Computed values

the reaction AlH3(N(CH3)3)* → AlH2(N(CH3)3)* + H* on Mo(110) precovered with 2.9 (CH3)3CN per nm² (1.75 nm² cell) was studied in optB88-vdW//rev-vdW-DF2 (remark: the same calculation in rev-vdW-DF2 missed its lab check on clean surfaces' barriers), where its energy of the transition state relative to the gas-phase reactant equals -2.40 eV.